| Compound | Theory | Remark | Result |
|---|---|---|---|
| hydrogen interstitial defect in a-In-W-O, In/W = 14/1 | HSE06 (relaxed in HSE06) | a learned potential made the glass; not checked against measurements; the RPA puts such levels lower in energy; single trapped electrons weren't searched, and may be lower in hybrids | sample-to-sample spread (1σ) in the +1/-1 transition level, with each charge at its most stable site and only the hydride form at charge -1 0.17 eV |
| amorphous indium gallium magnesium oxide (In:Ga:Mg = 1:1:1 in atomic ratio) with interstitial hydrogen | HSE | a learned potential made the glass; not checked against measurements; the RPA puts such levels lower in energy | sample-to-sample spread (1σ) in the +1/-1 transition level, with each charge at its most stable site and only the hydride form at charge -1 0.13 eV; standard deviation across samples of the thermodynamic (+1/-1) transition level, each charge state at its most stable site 0.19 eV |
| hydrogen interstitial defect in a-In-Hf-O, In/Hf = 5/1 | HSE | a learned potential made the glass; not checked against measurements; the RPA puts such levels lower in energy | sample-to-sample spread (1σ) in the +1/-1 transition level, with each charge at its most stable site and only the hydride form at charge -1 0.11 eV |
| interstitial hydrogen in amorphous SnO2 | DD-PBE0 | a learned potential made the glass; not checked against measurements; some of its traps are shallow in r2SCAN, and may ionise in a larger cell | standard deviation across samples of the thermodynamic (+1/-1) transition level, each charge state at its most stable site 0.14 eV |
| amorphous indium silicon zinc oxide (In:Si:Zn = 3:1:2 in atomic ratio) with interstitial hydrogen | HSE06 (relaxed in HSE06) | a learned potential made the glass; not checked against measurements; the RPA puts such levels lower in energy | sample-to-sample spread (1σ) in the +1/-1 transition level, with each charge at its most stable site and only the hydride form at charge -1 0.15 eV |
| hydrogen interstitial defect in a-In-Si-O, In/Si = 5/1 | r²SCAN | a learned potential made the glass; not checked against measurements; the RPA puts such levels lower in energy; some of its traps are shallow in r2SCAN, and may ionise in a larger cell | standard deviation across samples of the thermodynamic (+1/-1) transition level, each charge state at its most stable site 0.09 eV |